Task: estimate the PBE+U result for CsF$_6$MnZn (Imma).
Answer: formation energy from the elements -2.8 eV per atom

Q: What does PBEsol give for Cr3CuN (Pm-3m)?
A: The mean atomic volume is 10 Å³ per atom.

Task: estimate the WC result for HfMoN$_2$ (P$\bar{6}$).
Answer: density of states within about 0.4 eV of the Fermi energy 0.203 states/eV per atom

Task: estimate the PBEsol result for ordered Hf$_{0.25}$Ti$_{0.75}$Si (Pmmm).
Answer: density of states within about 0.2 eV of the Fermi energy 0.551 states/eV per atom

Q: What does PBEsol give for BiHgS$_2$ (P3m1)?
A: The density of states within about 0.2 eV of the Fermi energy is 0.418 states/eV per atom and the ⟨v$_F$⟩ is 4.478 10⁵ m/s.

Q: What does rVV10 give for Ti4SSe4Te3 (Pm)?
A: The formation energy from the elements is -0.9 eV per atom.

Task: estimate the HSE06 result for brownmillerite-type In$_2$O$_5$Sr$_2$ (-3% uniaxial strain along [001]).
Answer: computed band-gap energy 2.1 eV

Task: estimate the PET-OMat-S (machine-learned potential) result for AlMo$_6$Pt (Pm$\bar{3}$) (-1.6% biaxial strain in the (110) plane).
Answer: elastic strain energy 9.172 meV/atom and average in-plane normal stress (+ tensile, − compressive) -5.990 GPa